Simulation summary

Cleavage fracture on a (111) plane decorated with Ag_Cu substitutional defects in cubic copper (space group Fm3̄m) (silver sheet concentration 2.01/nm², equivalent to 1 in every 9 primitive planar cells, neutral supercell, split at an interlayer distance of 2.06 Å) was studied in RPBE on rescaled r²SCAN geometries (remark: not checked against measurements), where its change in rigid work of separation per Ag atom relative to the pure crystal equals -0.37 eV, its maximum traction under rigid separation (estimated at the r2SCAN peak-traction opening) equals 16.6 GPa and its relative change in peak traction compared with the pure crystal, estimated at the r2SCAN peak opening equals -4.5 %.